Calculated properties

When a Ge vacancy near the SiO2/Si0.5Ge0.5(001) interface (Si0.5Ge0.5 strained to Si) (z = 9.0 Å into Si0.5Ge0.5, with z = 0 at interface 2, site surrounded by 2 Ge and 2 Si nearest neighbours) is calculated with DFT-HSE06 (remark: one site in one model; a nearby site is lower; a lower state of another sort isn't counted; the defect moves or rebonds away from this site; not converged with the cell's size; this method missed its lab check), the effective U for charge state -2 is 0.65 eV and the effective U for charge state -3 is 0.22 eV. We ran DFT-r2SCAN on N replacing O near the interface between an Al2O3 overlayer and Al0.25Ga0.75N(0001) (a-Al2O3 on Ga-face Al0.25Ga0.75N(0001), interface 1, 1.0 Å into the a-Al2O3, 2 Al + 1 Ga neighbours) (remark: one site in one model; includes a wider rearrangement of the stack; not converged with the cell's size; the same calculation in HSE06 missed its lab check) and found that its effective U for charge state +1 is -0.82 eV.